Computed values

[GW (G0W0 from r2SCAN)] Hf2Zr3S7Se3 in Cm, no. 8: calculated minimum direct band gap = 1.645 eV
[GGA-PBEsol] La2AgSi3 in P-6m2, no. 187, (11-20)-oriented surface, thickness t = 8.4 Å: E_vac − EF = 3.68 eV
[r2SCAN+rVV10] MoPt2 in Cmcm, neutral Pt vacancy, 36-atom cell: density of states within about 0.4 eV of the Fermi energy = 0.566 states/eV per atom
[HISS] Ca2MgRh3, (10-10) thin film, thickness ≈ 10 Å, indices referred to the ordered cell: density of states within about 0.2 eV of the Fermi energy = 0.408 states/eV per atom